When the (Ga_Si + P_Ge) complex in zinc-blende SiGe (an ordered alloy, charge 0, C3v symmetry, local vibrational mode: the 4th highest of 4, 2-fold degenerate, in a phonon gap) is calculated with DFT-r2SCAN (remark: its lab check passed, but had no case like this), the harmonic vibrational wavenumber is 251 1/cm.
We ran DFT-r2SCAN on the point defect Sb_i in TaB2 (P6/mmm) and found that its partial charge on antimony from Bader analysis is -0.14 e, its Sb site moment, m(Sb) is 0 Bohr magnetons, its relaxation volume is 35.8 Å^3, its shortest Sb-B interatomic distance is 2.39 angstrom and its shortest Sb-Ta interatomic distance is 2.57 angstrom.
When W(NtBu)2(NMe2)2 adsorbed on bare Ta(110) (molecular adsorbate, areal density 0.81 nm⁻²) is calculated with r2SCAN+rVV10 (remark: at best metastable, as a reacted form is lower in r2SCAN+rVV10), the Bader charge on the adsorbate (net, positive for electron loss) is -2.29 e and the ΔΦ_ads is -1.83 eV.
When hydrogen transfer to the surface (CH2N* → HCN* + H*) on θ-CuAl2(001) with Al termination and an initial N adatom density of 8.2 nm⁻² (surface cell area 1.46 nm²) is calculated with rev-vdW-DF2 (remark: this method missed its lab check on clean surfaces' barriers; the layer has a lower arrangement that the search missed; the surface itself rearranges; the layer rearranges into a higher form than its reference, and a lower one may exist; the search may have missed a lower arrangement of the layer; may include a further rebuilding of the surface), the transition-state destabilization relative to the clean surface, both energies referenced to the gas (positive = less stable) is -0.65 eV.
We ran HSE06-D3(BJ)//r2SCAN+rVV10 with a CCSD(T) cluster correction on the etch step (*Si)3Si(CH3) + H2O(g) → (*Si)2Si(CH3)(OH) + *SiH (H2O breaking the Si-Si back bond) on H-covered Si(111) with one adatom bound to each topmost Si (1.15 nm² surface cell) (remark: r2SCAN+rVV10 missed its lab check on barriers) and found that its E(TS) − E(adsorbed reactants) is 2.31 eV, its ΔETS vs. isolated reactants is 2.21 eV and its reverse barrier is 1.89 eV.
When an O atom (bonded to 1 Ga and 2 Zn; 2.10 Å from the defect) at interstitial H (charge -1; as a hydroxyl; nearest metals Zn at 2.3 Å, Zn at 2.5 Å, Zn at 2.8 Å, Zn at 3.0 Å and Zn at 3.4 Å) in gallium zinc oxide (amorphous, 1 Ga per 5 Zn) is calculated with LAK on r2SCAN geometries (remark: such values missed their lab check; a learned potential made the glass; metals trap two of the electrons, and in HSE06 such forms are almost never as stable as charge +1; includes a lasting rearrangement of the glass), the ¹⁷O NMR quadrupolar coupling parameter C_Q is 4.42 MHz.
When the (O_As + V_As) complex in zinc-blende GaAs (total magnetic moment 1 μB for q = +1 and 0 μB for q = 0, metastable configuration at q = +1) is calculated with HISS (remark: one charge is never the lowest (negative U); one vibration describes it poorly; such values missed their lab check), the 1D effective phonon energy ħΩ, charge +1, +1/0 CCD is 9 meV, the Huang–Rhys factor in charge state 0, starting from the geometry of charge state +1 is 39, the 1D effective phonon energy ħΩ, charge 0, +1/0 CCD is 11 meV and the FWHM at 0 K of the luminescence from electron capture by a centre of charge +1 is 0.08 eV.
When the aqueous cleavage of the Si-As bond of SiH2(OH)-AsH2 (a cluster model of arsenic-doped silicon) by acid hydrolysis with H3O⁺ (3 additional explicit water molecules, 1 M etchant, associative mechanism) is calculated with ωB97M-V/C-PCM//B3LYP-D4 (remark: this method missed its lab check; probably too high, as the hydronium must stay beside the bond), the maximum Gibbs energy rise from the reactants or any minimum to a later transition state at 25 °C is 94.6 kJ/mol and the log10 of the pseudo-first-order Eyring rate constant per bond in s⁻¹ at 25 °C and 1 mol/L etchant is -3.8.
We ran DFT-HSE06 on an As vacancy near the interface of pseudomorphic In0.5Ga0.5P on GaAs(001) (7.7-Å depth into GaAs relative to interface 1, bonded to 4 Ga atoms) (remark: one site in one model; the defect moves or rebonds away from this site) and found that its net spin magnetic moment in charge state -3 is 0.00 Bohr magnetons and its d_min(Ga–Ga) across the vacancy, q = -3 is 2.41 angstrom.
We ran RPBE//rev-vdW-DF2 on dissociation of adsorbed HCN into CH* and N* on Al-terminated ZrAl3(110) (D0₂₃ structure) and found that its barrier height from the adsorbed reactant to the transition state is 0.61 eV and its TS energy vs. gas-phase reactant is -0.50 eV.
We ran r2SCAN+rVV10 on one adsorbed aluminum atom at a step with a triangular microfacet (B type) on the (0001) surface of osmium (remark: this method missed its lab check on barriers) and found that its energy barrier for adatom hops across the upper terrace is 0.284 eV, its Ea for hopping along the step foot is 0.202 eV, its energy barrier for an adatom at the upper step edge to hop down to the lower terrace is 0.379 eV and its Ehrlich-Schwoebel (ES) barrier, hopping mechanism, as descent saddle minus terrace saddle is 0.289 eV.
We ran RPBE//rev-vdW-DF2 on Ru(CH2CHCHCH2)(CO)3* dissociation into Ru(CH2CHCHCH2)(CO)2* and CO* on Ru(0001) with 1.9 preadsorbed CH2CHCHCH2 per nm² (surface cell area 1.59 nm²) and found that its TS energy vs. gas-phase reactant is -0.84 eV and its transition-state destabilization relative to the clean surface, both energies referenced to the gas (positive = less stable) is 0.09 eV.
When Al(CH3)2Cl(ads) on (Al,Rh)-terminated RhAl(110) with preadsorbed Al (15.8 nm⁻²) (surface cell area 1.01 nm²) is calculated with rev-vdW-DF2, the Bader charge on the adsorbate (net) is -0.37 e, the work-function difference between the surface with and without the adsorbate is 0.30 eV and the highest-frequency harmonic mode of the adsorbate is 2998 1/cm.
We ran harmonic transition-state theory on RPBE//rev-vdW-DF2 on the reaction (CH3)3CNH2* + O* → CH3C(CH2)(CH3)NH2* + OH* on Mo(110) precovered with 10.7 O per nm² (1.12 nm² cell) (remark: the layer has a lower arrangement that the search missed; the layer rearranges into a higher form than its reference, and a lower one may exist; may be too fast, as any rise to the separated fragments isn't counted) and found that its log10(kf/s⁻¹) at 200 °C, per site at unit coverages is -6.0, its log10(kf/s⁻¹) at 300 °C, per site at unit coverages is -2.8 and its log10(kf/s⁻¹) at 400 °C, per site at unit coverages is -0.6.
When the reaction Cu(PF3)2* + 2 Cl* → Cu vacancy + CuCl2(PF3)2(g) at a top Cu atom (originally bonded to 4 Cl) on CuCl2(001) (1.67 nm² cell) is calculated with RPBE//r2SCAN+rVV10 (remark: not checked against measurements; a lower magnetic state may exist; an electron also moves, which the equation doesn't show; another spin state is close in energy; its electronic state is in doubt), the desorption energy (E_des) of the etch product is 0.02 eV.
We ran PBEsol on HSE06 geometries on the (Ca_Al + H_i) complex in wurtzite AlN (P63mc) (charge -1, spin 1/2, about Cs symmetry, nucleus: Ca with 4 N at 2.19 to 2.24 Å and 1 H at 2.27 Å, part of the defect, 2.27 Å from the atom with the most spin) (remark: this charge is never the stable one; the isotropic part lacks core polarization) and found that its A_iso(⁴³Ca) is 0.27 MHz and its anisotropic ⁴³Ca hyperfine constant b (A∥ = a + 2b) is 0.06 MHz.
We ran DFT-HSE06 on the point defect Mn_Zr in ZrHfO4 (Cmmm) and found that its minimum Mn–O interatomic distance in charge state -1 is 2.00 angstrom, its Mn off-site displacement, q = -1 is 0.00 angstrom, its minimum Mn–O interatomic distance in charge state -2 is 2.15 angstrom and its Mn off-site displacement, q = -2 is 0.00 angstrom.
When a Si vacancy near the interface of HfO2/SiO2 on Si (001) (SiO2/Si(001) interface 1 at the upper face of the Si, 1.7 Å deep in Si, site with Si coordination number 4) is calculated with DFT-HSE06 (remark: one site in one model), the net spin magnetic moment in charge state 0 is 0.00 Bohr magnetons and the d_min(Si–Si) across the vacancy, q = 0 is 3.09 angstrom.
We ran RPBE on rescaled r2SCAN geometries on a free-standing 0.71 nm thick (0001) film of WC (P-6m2) (5 atomic layers, both faces W-terminated, with 6.8 N atoms/nm² adsorbed in an ordered layer on the top face) (remark: not checked against measurements) and found that its surface binding energy per adsorbed N atom with respect to ½ N2 (negative if favourable, not ZPE-corrected) is -1.51 eV.
We ran DFT-r2SCAN on the (N_O + N_O) complex in monoclinic ZrO2 (defect charge +1, O site with CN = 3, C1 point symmetry) and found that its N–N bond length at the defect is 1.350 angstrom and its net spin magnetic moment is 1 Bohr magnetons.
We ran DFT-r2SCAN on an O atom (bonded to 3 Ga; to 2 Ga and 1 Zn without the defect; 2.98 Å from the defect) at an O vacancy holding two H (charge +2; as one H on metal and a hydroxyl; the missing O was bonded to 2 Ga and 1 Zn; nearest metals Ga at 1.7 Å, Zn at 2.0 Å, Ga at 2.5 Å, Zn at 2.9 Å and Ga at 3.1 Å) in amorphous Ga-Zn oxide (Ga:Zn = 2:1) (remark: not checked against measurements; a learned potential made the glass; includes a lasting rearrangement of the glass; without the cell's charged background, about 0.2 eV higher per unit of positive charge; with the core hole its sign may differ) and found that its initial-state oxygen 1s core-electron binding energy minus its mean value in the film without defects is -0.16 eV and its O 1s binding energy shift without final-state effects, relative to the same atom in the absence of the defect is 0.41 eV.
We ran ωB97M-V/SMD//B3LYP-D4 on the first transition state for Si-O bond cleavage by F⁻ in the SiO2 cluster model Si(OH)2F-OSiH3 in water (no further explicit waters, etchant at 1 mol/L, associative path; at this point: Si-F forms) and found that its Si-O WBO (bond to leaving group) is 0.72, its IAO atomic charge at the Si centre is 2.00 e, its q_IAO(leaving O) is -1.02 e and its WBI of the forming Si–F bond is 0.08.
We ran ωB97M-V/SMD//B3LYP-D4 on the first transition state in the aqueous cleavage of the Si-N bond of SiF2-NH in the ring SiF2NH(SiH2NH)3 (a cluster model of silicon nitride) by acid hydrolysis with H3O⁺ (3 further explicit waters, etchant at 1 mol/L, associative path; at this point: Si-O forms) and found that its Si-N WBO (bond to leaving group) is 0.62, its IAO atomic charge at the Si centre is 1.99 e and its q_IAO(leaving N) is -1.00 e.
When Si2H6* → 2 SiH3* on Cl-precovered Rh(211) (5.6 Cl/nm²) (surface cell area 1.07 nm²) is calculated with r2SCAN+rVV10//rev-vdW-DF2 (remark: the same calculation in rev-vdW-DF2 missed its lab check on clean surfaces' barriers; the path may rise further; any barrier to entering the layer is left out; only an estimate, as no saddle converged; the slab's lower magnetic state isn't used; the top lies below the separated reactants or products), the TS energy vs. gas-phase reactant is -0.50 eV.
We ran HSE06 on r2SCAN+rVV10 geometries on antipolar orthorhombic (Pbca) HfO2 with Al on 12.5% of the cation sites, Si on 6.25% of the cation sites and compensating vacancies on 3.12% of the O sites (stress-free, one quasi-random Hf26Al4Si2O62 cell) (remark: not checked against measurements) and found that its calculated bandgap energy (counting any defect levels) is 5.5 eV.
When a free-standing HfO2 slab (parent phase: polar orthorhombic Pca21, orientation: (111), cation layers: 5) (polar axis along c, 1 HCl adsorbed on each surface per 45 Å² cell) is calculated with r2SCAN+rVV10 (remark: not checked against measurements), the cation layer 1–2 spacing change vs. bulk (layer 1 at the positive polar face) is 0.7 %.
When an O atom (bonded to 1 In and 2 Ga; to 2 In and 1 Ga without the defect; 3.50 Å from the defect) at interstitial H (charge -1; as a hydroxyl; nearest metals In at 2.6 Å, In at 2.6 Å, Ga at 2.8 Å, Ga at 2.9 Å and In at 2.9 Å) in amorphous In-Ga oxide (In:Ga = 2:1) is calculated with DFT-r2SCAN (remark: not checked against measurements; a learned potential made the glass; it may ionize in a larger cell; metals trap two of the electrons, and in HSE06 such forms are almost never as stable as charge +1; includes a lasting rearrangement of the glass; without the cell's charged background, about 0.2 eV higher per unit of positive charge; with the core hole its sign may differ), the initial-state oxygen 1s core-electron binding energy minus its mean value in the film without defects is -0.89 eV and the O 1s binding energy shift without final-state effects, relative to the same atom in the absence of the defect is -0.51 eV.
When initially bare Cu2O(111), after adsorbing 7.3 HCl per nm² (1.24 nm² cell) is calculated with HSE06//r2SCAN+rVV10 (remark: a rebuilt layer, which a real surface needn't reach), the E_vac(modified) − E_vac(unmodified), each relative to the potential deep in the slab is 0.41 eV.
When the (Mg_Si + Ti_Si) complex in 4H-SiC (4H polytype, charge -2, on the Si site with 4 C at 1.88 to 1.89 Å, atom: C with 2 Si at 1.80 to 1.81 Å, 1 Ti at 1.91 Å and 1 Mg at 2.09 Å, 1.9 Å from the defect) is calculated with PBEsol ΔSCF on r2SCAN geometries (remark: such values missed their lab check), the C 1s core-level shift relative to the same site in the perfect crystal is -2.08 eV and the C 1s BE shift referenced to the mean over C sites in the pristine host is -2.10 eV.
When an O atom (bonded to 3 Ga; 2.76 Å from the defect) at interstitial H (charge -1; as H on metal; nearest metals In at 1.8 Å, In at 2.1 Å, In at 3.1 Å, Ga at 3.3 Å and Ga at 3.3 Å) in indium gallium oxide (amorphous, 1 In per 1 Ga) is calculated with DFT-r2SCAN (remark: such values missed their lab check; a learned potential made the glass; usually not the lowest form at this charge; includes a lasting rearrangement of the glass), the ¹⁷O NMR quadrupolar coupling parameter C_Q is 5.97 MHz and the electric-field-gradient (EFG) asymmetry η is 0.52.
We ran HSE06 on r2SCAN geometries on an O atom (bonded to 2 Ga and 1 Zn at 1.83 to 1.96 Å) in a-InGaZnO (In:Ga:Zn = 1:4:1) (defect-free quenched configuration #3) (remark: such values missed their lab check; a learned potential made the glass) and found that its ¹⁷O NMR quadrupolar coupling parameter C_Q is 5.64 MHz.
We ran optB88-vdW//rev-vdW-DF2 on the reaction CH3CCH3* → CH3CCH2* + H* on Mo/Si-terminated tetragonal MoSi2(110) (remark: not checked against measurements) and found that its ΔEr (each adsorbed species calculated separately) is 0.04 eV.